Calculated properties

binary-encounter-Bethe (BEB) theory on G0W0 levels//ωB97X-D3(BJ) predicts that gaseous CoF4 (name: cobalt tetrafluoride) (remark: not checked against measurements) has a total electron ionization cross section at 15 eV of 0.00774 Å², a total electron ionization cross section at 20 eV of 0.986 Å², a total electron ionization cross section at 30 eV of 3.30 Å², a total electron ionization cross section at 50 eV of 5.91 Å², a total electron ionization cross section at 70 eV of 7.10 Å² and a total electron ionization cross section at 100 eV of 7.77 Å².